Na$_{8}$Tl$_{7}$Ni$_{8}$SbF$_{48}$ (#143)
functional: HSE06
remark: the magnetic order is undecided
magnetic moment: 0.00 μ_B/atom

AgMn$_{31}$N$_{32}$ (#139)
functional: r²SCAN
magnetic moment: 0.08 μ_B/atom

ScHf$_{4}$N$_{4}$ (#87)
functional: PBEsol
magnetic moment: 0.00 μ_B/atom

cristobalite-type phosphorus oxynitride (#24)
functional: r²SCAN
magnetic moment: 0.00 μ_B/atom

Ba2In2O5 (P21/c)
functional: r²SCAN
magnetic moment: 0.00 μ_B/atom

AgAl$_{5}$ (#164)
functional: r²SCAN
magnetic moment: 0.00 μ_B/atom

Sc$_{2}$Ni$_{2}$Cu (#71)
functional: r²SCAN
magnetic moment: 0.00 μ_B/atom

Al$_{2}$Ge$_{2}$O$_{7}$ (#15)
functional: HSE06
magnetic moment: 0.00 μ_B/atom

CaAl$_{2}$H$_{8}$ (#14)
functional: HSE06
magnetic moment: 0.00 μ_B/atom

Ag$_{2}$HgSiSe$_{4}$ (#82)
functional: HSE06+D3
magnetic moment: 0.00 μ_B/atom

LiMgAlH6 (P321)
functional: HSE06
magnetic moment: 0.00 μ_B/atom

Zr$_{3}$SiO$_{8}$ (#121)
functional: r²SCAN
magnetic moment: 0.00 μ_B/atom